Calculated properties

Ag₆AsPO₈ in #195
functional: SevenNet-l3i5 (machine-learned potential)
E_f: -0.85 eV per atom